DFT (PBEsol) predicts that Li2InGaTe4 (I-42m) (remark: doubtful) has an electron effective mass of 0.12 m_0.